compound, space group, method, remark, magnetic moment per atom [μB/atom]
Cu7 Ga8 Na1 O16, P1, r2SCAN, -, 0.00
Mn4 Rb1 S8, R-3m, r2SCAN, the magnetic order is undecided, 0.40
YZn3Ga, I4mm, r2SCAN, -, 0.00
B1 W4 Zr9, P6_3/mmc, r2SCAN, -, 0.00
Ag2 In1 Sr2, C2/c, r2SCAN, -, 0.00
Mg2 O3 Sc1, Immm, r2SCAN, -, 0.00
Ge1 Mg1 O6 Te1, P312, r2SCAN+rVV10, -, 0.00
Gd4 S3 Si1, I4/mmm, r2SCAN, -, 0.00
Mn1 O6 Ti2, P4_2/mnm, r2SCAN+U, -, 0.00
Cu3 Sn1, Pmmn, BEEF-vdW, -, 0.00
ZnAl2SnN4, I-42m, r2SCAN, -, 0.00
Cu1 La1 O1 S1, P4/nmm, r2SCAN, -, 0.00
Mn2TiSe4, Cm, r2SCAN, -, 0.00
HfNb2Mo, Fm-3m, r2SCAN, -, 0.00
beta-GaS, -, r2SCAN, -, 0.00
ZnSnSbP, I212121, r2SCAN, -, 0.00